According to HISS, Al on Si's site in alpha-quartz SiO2 (P3221) (net spin 1 μB at charge 0 and 0 μB at charge -1) (remark: such values missed their lab check) has a vertical emission energy if radiative (electron capture at charge 0) of 5.29 eV, a vertical photoionization energy (electron release from charge -1) of 8.28 eV, a vertical emission energy if radiative (hole capture at charge -1) of 0.69 eV and a vertical photoionization energy (hole release from charge 0) of 3.68 eV. At the HISS level, Co on Hf's site in monoclinic HfO2 (P21/c) (net spin 4 μB at charge -1 and 3 μB at charge -2) (remark: such values missed their lab check) shows a vertical emission energy if radiative (electron capture at charge -1) of 3.05 eV and a vertical photoionization energy (electron release from charge -2) of 5.21 eV. At the HISS level, interstitial Rh in 4H-SiC (P63mc) (net spin 2 μB at charge +1 and 1 μB at charge 0, in a metastable form at charge +1) (remark: such values missed their lab check) shows a vertical emission energy if radiative (electron capture at charge +1) of 1.73 eV, a vertical photoionization energy (electron release from charge 0) of 3.05 eV, a vertical emission energy if radiative (hole capture at charge 0) of 0.63 eV and a vertical photoionization energy (hole release from charge +1) of 1.95 eV. At the r2SCAN level, interstitial Rh in gallium nitride (net spin moment: 0 μB for charge +3, 1 μB for charge +2) (remark: such energies were too low in their lab check) shows a vertical emission energy if radiative (electron capture at charge +3) of 1.10 eV and a vertical photoionization energy (hole release from charge +3) of 1.26 eV. At the HSE06 level, interstitial Ir in diamond cubic Si (Fd-3m) (net spin 0 μB at charge +1 and 1 μB at charge 0) (remark: the spin is unsure; such energies were too low in their lab check) shows a vertical emission energy if radiative (electron capture at charge +1) of 0.72 eV, a vertical photoionization energy (electron release from charge 0) of 0.95 eV, a vertical emission energy if radiative (hole capture at charge 0) of 0.19 eV and a vertical photoionization energy (hole release from charge +1) of 0.42 eV. At the HISS level, Ru on Al's site in wurtzite AlN (P63mc) (net spin 1 μB at charge +2 and 0 μB at charge +1) (remark: such values missed their lab check) shows a vertical emission energy if radiative (electron capture at charge +2) of 4.85 eV, a vertical photoionization energy (electron release from charge +1) of 6.21 eV, a vertical emission energy if radiative (hole capture at charge +1) of 0.41 eV and a vertical photoionization energy (hole release from charge +2) of 1.77 eV. According to HISS, Hg on the Zr site in baddeleyite (zirconium dioxide) (N↑ − N↓ equivalent to 1 μB at q = +1 and 0 μB at q = 0, higher-lying local minimum at q = +1) (remark: the host also self-traps holes; such values missed their lab check) has a vertical emission energy if radiative (hole capture at charge 0) of 0.34 eV and a vertical photoionization energy (hole release from charge +1) of 2.46 eV. According to DD-r2SCAN, N on the O site in monoclinic gallium(III) oxide (O sublattice position coordinated by 3 Ga atoms, mean separation 1.91 Å, total spin magnetization 1 μB (charge state +4), 0 μB (charge state +3)) (remark: it has rearranged away from the named sites; the same atoms are lower as another defect; one charge is never the lowest (negative U); the spin is unsure; such values missed their lab check) has a vertical emission energy if radiative (electron capture at charge +4) of 1.93 eV and a vertical photoionization energy (electron release from charge +3) of 5.53 eV. According to DD-r2SCAN, Hg on the Si site in beta-silicon nitride (net spin moment: 1 μB for charge -1, 0 μB for charge -2) (remark: such values missed their lab check) has a vertical emission energy if radiative (electron capture at charge -1) of 4.24 eV, a vertical photoionization energy (electron release from charge -2) of 5.48 eV, a vertical emission energy if radiative (hole capture at charge -2) of 1.47 eV and a vertical photoionization energy (hole release from charge -1) of 2.71 eV. According to HISS, Ag on the Ga site in IGZO (#10) (ordered cation arrangement, net magnetization 1 μB (q = +1), 0 μB (q = 0)) (remark: such values missed their lab check) has a vertical emission energy if radiative (electron capture at charge +1) of 1.83 eV and a vertical photoionization energy (hole release from charge +1) of 2.22 eV.